Task: estimate the r2SCAN+rVV10 result for monoclinic SnOHBr (C2/m).
Answer: ρ 4.88 g/cm^3, energy relative to competing phases 6 meV/atom and atomisation energy per atom 3.61 eV per atom

Task: estimate the DFT (r2SCAN) result for orthorhombic PbPd$_2$Ca$_2$ (Immm).
Answer: ρ 7.08 g/cm^3, atomisation energy per atom 3.75 eV per atom and total density of states (TDOS) at E$_F$ 0.455 per eV per atom

Q: What does DFT (r2SCAN) give for Heusler Rh2MnGe (Fm-3m)?
A: The ρ is 10.06 g/cm^3, the energy relative to competing phases is -15 meV/atom, the atomisation energy per atom is 5.07 eV per atom and the total density of states (TDOS) at E$_F$ is 0.27 per eV per atom.

Q: What does DFT (r2SCAN) give for tetragonal AlBaGeF (P4/nmm)?
A: The ρ is 4.81 g/cm^3, the energy relative to competing phases is -24 meV/atom, the atomisation energy per atom is 4.50 eV per atom and the total density of states (TDOS) at E$_F$ is 0.12 per eV per atom.

Q: What does r2SCAN+rVV10 give for calcite-type zinc carbonate?
A: The ρ is 4.51 g/cm^3, the energy relative to competing phases is -127 meV/atom and the atomisation energy per atom is 5.21 eV per atom.
When ZnCO3 (R-3c) is measured, the density is 4.4 g/cm³ (298 K).

Q: What does DFT (r2SCAN) give for monoclinic Cd$_4$GeS$_6$ (cadmium thiogermanate) (Cc)?
A: The ρ is 4.53 g/cm^3, the energy relative to competing phases is 1 meV/atom and the atomisation energy per atom is 3.05 eV per atom.
In the lab, it shows a density of 4.67 g/cm³ (monoclinic, calculated from X-ray cell).

Q: What does r2SCAN+rVV10 give for trigonal CsScS$_2$O$_8$ (P-3m1)?
A: The ρ is 3.08 g/cm^3, the energy relative to competing phases is 13 meV/atom and the atomisation energy per atom is 5.08 eV per atom.
In the lab, CsScS2O8 (trigonal, anhydrous alum type, P321) shows a density of 3.065 g/cm³ (293 K, pycnometry).

Q: What does DFT (r2SCAN) give for beta-silver(I) molybdate?
A: The ρ is 6.20 g/cm^3, the energy relative to competing phases is -24 meV/atom and the atomisation energy per atom is 4.55 eV per atom.
Experiment gives it a density of 6.179 g/cm³ (spinel (H1_1)).